Computed values

compound & space group & theory & result \\
\hline
Y6IrSn2 & P-62m, hexagonal & DFT (r2SCAN) & number of 5p electrons per tin atom in filled states 3.3; normalized first moment of the occupied Sn 5p projected density of states about E_F -2.05 eV \\
TiAu4Zn & C2/m, monoclinic & DFT (r2SCAN) & bare conduction-electron plasma energy E_p 4.16 eV; minimum unscreened plasma energy over polarizations 3.19 eV; lowest plasmon excitation energy 10.84 eV; opaque-surface solar absorptance α_sol 46 %; light transmittance τ_v of a 10 nm layer 23 %; width of the hyperbolic frequency range 0.00 eV \\